Calculated properties

crystal, symmetry, case, functional, remark, result
diamond (carbon), -, "germanium–carbon complex (Ge_{C}–C_{i}), charge -2, Cs symmetry, local vibrational mode: the 5th highest of 5 found about its light atoms, mostly of atoms other than the defect's C", r2SCAN meta-GGA, "the defect has a further local mode, which wasn't calculated", mode kinetic energy fraction on the 4th-largest contributor of 5 nearby C atoms 0.04; mode kinetic energy fraction on the 5th-largest contributor of 5 nearby C atoms 0.02
zincblende indium phosphide, -, "phosphorus–tin complex (P_{In}–Sn_{In}), charge +1, Cs symmetry, local vibrational mode: the 7th highest of 11, mostly of atoms other than the defect's P, in a phonon gap", r2SCAN meta-GGA, -, "highest proportion of the mode's vibrational kinetic energy localised on any one of the 3 P neighbours 2.26 Å from the P of the defect 0.46; E_kin(atom)/E_kin(mode) for P at 2.26 Å from the defect P (rank 2 of 3 such atoms, largest share first) 0.23; mode kinetic energy fraction on the 3rd largest contributor of the 3 P neighbours 2.26 Å from the defect's P 0.07; fraction of the mode's kinetic energy localized on the defect's P atom 0.05"
C-type yttria, -, "nitrogen–vacancy complex (N_{O}–V_{O}), charge -1, C1 symmetry, local vibrational mode: the only one", r2SCAN meta-GGA, may lie within the host's longitudinal optical band, fraction of the mode's kinetic energy localized on the defect's N atom 0.53; angle of the mode eigenvector to a ⟨111⟩ axis at the defect's nitrogen atom 20 °
wurtzite gallium nitride, -, "fluorine–fluorine complex (F_{i}–F_{i}), charge -2, Cs symmetry, local vibrational mode: the 3rd highest of 3 found about its light atoms, shared by the defect's F and F, in a phonon gap", r2SCAN meta-GGA, -, fractional contribution to the mode's kinetic energy from the defect's other fluorine atom 0.30; fraction of the mode's kinetic energy on one of the two F atoms of the defect 0.28; kinetic energy distribution (KED) fraction for one gallium atom 1.91 Å from the defect's fluorine 0.10; fractional contribution to the mode kinetic energy from a N atom in the neighbourhood of the defect 0.04; kinetic energy distribution (KED) fraction for one gallium atom 2.23 Å from the defect's fluorine 0.02; inclination to the c axis of the motion of the other atom of the defect's fluorine pair 73 °
zincblende SiGe, "F-43m, #216", "boron–vacancy complex (B_{Ge}–V_{Si}), an ordered alloy, charge -1, C3v symmetry, local vibrational mode: the 3rd highest of 3, 2-fold degenerate, in a phonon gap", r2SCAN meta-GGA, the ground state's spin is unsure; another spin is lower in r2SCAN, fraction of the mode's kinetic energy on a Si atom 2.03 Å from the defect's B atom (largest fraction among 3 such atoms) 0.16; fraction of the mode's kinetic energy on a Si atom 2.03 Å from the defect's B atom (2nd largest fraction among 3 such atoms) 0.16; 3rd largest fractional contribution to the mode kinetic energy among the 3 Si neighbors 2.03 Å away from the B of the defect 0.16; fraction of the mode's kinetic energy localized on the defect's B atom 0.11; mode kinetic energy fraction on the top contributor of 6 nearby Ge atoms 0.04; mode kinetic energy fraction on the 2nd-largest contributor of 6 nearby Ge atoms 0.04
zincblende zinc selenide, -, "hydrogen in an interstitial position (H_{i}), charge -1, C2v symmetry, local vibrational mode: the 2nd highest of 3", r2SCAN meta-GGA, the structure may be metastable in r2SCAN, fraction of the mode's kinetic energy localized on the defect's H atom 0.99; angle of the mode eigenvector to a ⟨100⟩ axis at the defect's hydrogen atom 1 °
3C-silicon carbide, -, "carbon–carbon complex (C_{Si}–C_{Si}), 3C polytype, charge +2, Cs symmetry, local vibrational mode: the highest of 6, mainly a stretch of C-C", r2SCAN meta-GGA, the structure may be metastable in r2SCAN, kinetic-energy share of the mode on the defect's C lying closer to its nearest C neighbour 0.53; modal kinetic energy fraction (one C at 1.48 Å from the defect C) 0.42; tilt of the vibration direction away from a ⟨111⟩ axis for the defect C with the shorter separation from its nearest C 26 °
MgO, Fm-3m, "B on Mg's site next to Ti on Mg's site, charge -1, Cs symmetry, local vibrational mode: the only one, mainly a stretch of O-B", r2SCAN meta-GGA, -, fraction of the mode's kinetic energy localized on the defect's B atom 0.52; mode kinetic energy fraction on O at 1.37 Å from the defect's B 0.45; angle of the mode eigenvector to a ⟨100⟩ axis at the defect's boron atom 11 °